Calculated properties

compound & symmetry & theory & result \\
\hline
Y3Cu2In4 & C2/m & r2SCAN & closest Cu–In contact distance 2.62 angstrom; closest Y–In contact distance 3.09 angstrom; closest Y–Cu contact distance 3.10 angstrom \\
NiPt2Au & P4mm & r2SCAN & closest Ni–Pt contact distance 2.57 angstrom; closest Ni–Au contact distance 2.68 angstrom; NN Pt–Pt separation 2.78 angstrom \\
CaPt5Si3 & Cmcm & r2SCAN & closest Pt–Si contact distance 2.27 angstrom; closest Ca–Si contact distance 3.33 angstrom \\
KPbCl3 & Cmcm & r2SCAN+rVV10 & closest Pb–Cl contact distance 2.84 angstrom; closest K–Cl contact distance 3.08 angstrom \\
ScTiCo & P4/nmm & r2SCAN & closest Ti–Co contact distance 2.41 angstrom; closest Sc–Co contact distance 2.53 angstrom \\
Ca5Au6Ga4 & Cm & r2SCAN & closest Au–Ga contact distance 2.56 angstrom; closest Ca–Au contact distance 3.06 angstrom; closest Ca–Ga contact distance 3.09 angstrom \\
KPbMoF6 & P-31c & r2SCAN+U & closest Mo–F contact distance 2.07 angstrom; closest Pb–F contact distance 2.47 angstrom; closest K–F contact distance 2.64 angstrom \\
Tl2CuI2F2 & P-1 & r2SCAN+U+rVV10 & closest Cu–F contact distance 1.87 angstrom; closest Tl–F contact distance 2.67 angstrom; closest Cu–I contact distance 2.72 angstrom \\